Nd2 Pr1 Rb3 S6 (C2/m) / r²SCAN+rVV10 / mean Bader basin volume (Rb) 27.9 Å³ / mean Bader basin volume (Pr) 20.1 Å³ / mean Bader basin volume (Nd) 19.4 Å³ / mean Bader basin volume (S) 34.7 Å³
Al1 Mn2 Ni5 (Fmmm) / r²SCAN / field gradient Vzz (Mn) 1.78 ×10²¹ V/m² / field gradient's asymmetry (Mn) 0.75 / quadrupole coupling size (Mn) 14.2 MHz / highest NQR line (Mn) 3.91 MHz / field gradient Vzz (Al) -0.27 ×10²¹ V/m² / field gradient's asymmetry (Al) 0.05
Br4 Ra4 Sb1 (C2/m) / r²SCAN+rVV10 / resistivity times mean free path along worst axis 186 ×10⁻¹⁶ Ω m²
Co1 Cu1 F6 Na2 (P2₁/c) / r²SCAN+U / net moment 0.20 μB/atom
SrCa(CO3)2 (Pmc21) / r²SCAN / electron mass (along c) 0.77 m_e / electron mass (along a) 0.83 m_e / electron mass (along b) 3.3 m_e
Ga2 Pt9 Sc1 (P4/mmm) / r²SCAN / volume 15.2 Å³/atom
Al4 Ge2 Mg3 (P-62m) / r²SCAN / absorption of a small sphere in water (400 to 700 nm) 8.0 μm²/μm³ / absorption of a small sphere in water (700 to 1350 nm) 3.5 μm²/μm³
Rb2KNpS4 (P2/m) / r²SCAN+rVV10 / volume 29.6 Å³/atom
B1 Cl2 Hf2 (R-3m) / r²SCAN+rVV10 / reflectance (450 nm) 18 % / reflectance (550 nm) 32 % / reflectance (633 nm) 36 % / reflectance (650 nm) 35 %
Au(BF4)F (P4/n) / r²SCAN shifted to the HSE06 gap / computed onset above band gap 0.08 eV / onset of direct absorption at 10 per μm 2.66 eV / direct absorption at 589 nm 0.00 per μm / efficiency of an ideal solar cell 0.5 μm thick by direct absorption 9.1 %
Ca2 Ga2 La1 Pd4 (C2/m) / r²SCAN / plasma frequency 3.88 eV / rms Fermi velocity 5.02 ×10⁵ m/s / resistivity times mean free path 17.8 ×10⁻¹⁶ Ω m² / lowest plasma frequency 2.78 eV / highest plasma frequency 5.01 eV / resistivity times mean free path along best axis 12.2 ×10⁻¹⁶ Ω m²
Ga1 In2 Sn2 Zn1 (Ibam) / r²SCAN / energy of formation 0.12 eV/atom